With DFT-r2SCAN, we obtain for AlCaIO6 (#163) a principal EFG component Vzz at the O site of 13.7 ×10²¹ V/m², a (Vxx − Vyy)/Vzz at the O site of 0.29, an O NQCC (absolute value) of 8.48 MHz and a highest-frequency O NQR line of 2.50 MHz.
With DFT-r2SCAN, we obtain for LaMg2Sn2Zn2 (#166) a principal EFG component Vzz at the La site of -0.82 ×10²¹ V/m², a (Vxx − Vyy)/Vzz at the La site of 0.00, a La NQCC (absolute value) of 4.08 MHz, a highest-frequency La NQR line of 0.875 MHz, a principal EFG component Vzz at the Mg site of -0.38 ×10²¹ V/m² and a (Vxx − Vyy)/Vzz at the Mg site of 0.00.